We ran harmonic transition-state theory on RPBE//rev-vdW-DF2 on the reaction RuOF4* → RuOF3* + F* on Ru(0001) precovered with 15.7 Zn per nm² (1.02 nm² cell) (remark: the barrier may be far too high, as the path may not begin at the reactant's lowest pose; may be too fast, as any rise to the separated fragments isn't counted) and found that its log10 of the reactive uptake coefficient per gas-surface collision at T = 300 °C is 0.0.